Computed values

crystal	space group	system	theory	remark	result
BaPa2P4	I-42d	(211) surface	DFT-PBEsol	-	surface energy per unit area 1.02 J/m²
Ba2H4O(100) surface	P21/m, monoclinic	-	r2SCAN+rVV10	-	surface energy per unit area 0.49 J/m²
Hf5Sc18LaN24	I4/mmm, tetragonal	-	DFT-PBEsol	-	formation energy -2.03 eV atom⁻¹
KSe2	Fmmm, orthorhombic	-	r2SCAN+rVV10	the magnetic order is undecided	net magnetization 0.04 μB per atom
SnNb2O7	C2/c	-	DFT (r2SCAN)	-	net magnetization 0.00 μB per atom
Hf2BO	Fd-3m, cubic	-	DFT (r2SCAN)	-	average volume per atom 12.9 A^3/atom
NiAcGe	I41md, tetragonal	-	DFT (r2SCAN)	-	formation energy -0.68 eV atom⁻¹
AcKS2	R-3m, rhombohedral	vacant S site (VS)	the study of a defect in DD-RSH-CAM (with r2SCAN's lattice and size correction)	-	DD-RSH-CAM depth of the anion-vacancy donor level below the CBM 0.93 eV; DD-RSH-CAM depth of the defect's deepest level from the nearer band edge 2.05 eV